Simulation summary

α-cristobalite SiO<sub>2</sub>(101) surface with a single-silanol density of 4.9 nm⁻², reaction OH* + BuSH → SBu* + H2O (BuSH = butanethiol), in-plane cell area 1.63 nm² / ωB97M-V//r2SCAN+rVV10 (remark: r2SCAN+rVV10 missed its lab check on barriers) / activation barrier (from the adsorbed state): 1.67 eV / transition-state energy (relative to the separated reactants): 0.99 eV
pristine ruthenium (0001) substrate, surface Ru atom (bonded to 9 Ru, and to N of the adsorbate; 0.1 Å above the adsorbate-free surface's top heavy atom; one of 3 alike) beside intact adsorbed NO, surface coverage 0.99 nm⁻² / r2SCAN+rVV10 / shortest bond length Ru-Ru: 2.61 Å / longest bond length Ru-Ru: 2.82 Å / bond length Ru-N (to the adsorbate): 2.03 Å
gaseous WCl3⁻, anion of: tungsten trichloride / ωB97M-V//ωB97X-D3(BJ) / ground-state spin multiplicity: 5
N on O's site in amorphous InGaZnO4, at an O site originally bonded to Ga at 1.82 Å, In at 2.10 Å, In at 2.11 Å / HISS (remark: a learned potential made the glass; not checked against measurements, and a related check on crystals missed; a single hole may be bound too weakly; one site in one model) / transition level below conduction band (+1/0): 1.94 eV / transition level below conduction band (0/-1): 0.53 eV / transition level above valence band (+1/0): 1.32 eV / transition level above valence band (0/-1): 2.72 eV
EtSH adsorbed on bare monoclinic HfO2(-111), undissociated, 0.76 molecules/nm² / r2SCAN+rVV10 (remark: at best metastable, as a reacted form is lower in r2SCAN+rVV10) / shortest bond from adsorbate S to surface Hf: 2.78 Å / shortest hydrogen bond (S-H···O, from the adsorbate's H to the acceptor): 1.84 Å / largest change in S-H bond length on adsorption: 0.035 Å
diamond cubic Si in Fd-3m, no. 227, Se–vacancy complex (Se<sub>Si</sub>–V<sub>Si</sub>), charge 0, spin 1, about C3v symmetry, nucleus: Si with 3 Si at 2.35 to 2.37 Å, with the most spin, mean of 3 alike / PBEsol on HSE06 geometries (remark: the ground state is unsure) / net spin on the atom (in its Voronoi cell): 0.307 electrons
Mo in Im-3m, no. 229, unsupported (110) film with a thickness of 1.12 nm, made, 5-atomic-layer slab, ordered F adsorption on the top side at a coverage of 7.1 × 10¹⁴ atoms/cm² / RPBE on rescaled r2SCAN geometries (remark: this method missed its lab check on elements' work functions) / work function (mean of the top and bottom faces): 4.70 eV
baddeleyite (ZrO<sub>2</sub>), substitutional S impurity at the O site (S<sub>O</sub>), at the O site with 3 Zr neighbors (average distance 2.09 Å), spin moment 0 μB in the +6 charge state and 1 μB in the +5 charge state, with the +6 charge state in a metastable structure / HSE06 (remark: it has rearranged away from the named sites; one charge is never the lowest (negative U); an unsure charge correction) / transition level above valence band (+6/+5): 2.19 eV / transition level below conduction band (+6/+5): 3.10 eV
gas-phase electron–CoO(OH)<sub>2</sub> collision process yielding the Co(OH)<sub>2</sub>⁺ fragment ion, a neutral O atom and 2 free electrons / r2SCAN-D4//ωB97X-D3(BJ) (remark: not checked against measurements) / thermochemical threshold energy at 0 K: 12.34 eV
free pair of neutral zinc and bromine atoms, ΔE = E<sub>pair</sub> − ΣE_atom, lowest electronic state identified / scalar-relativistic CCSD(T) (remark: not checked against measurements) / interaction energy (1.4 Å apart): 17.36 eV / interaction energy (1.5 Å apart): 10.41 eV / interaction energy (1.6 Å apart): 5.821 eV / interaction energy (1.8 Å apart): 0.879 eV / interaction energy (2 Å apart): -1.054 eV / interaction energy (2.2 Å apart): -1.619 eV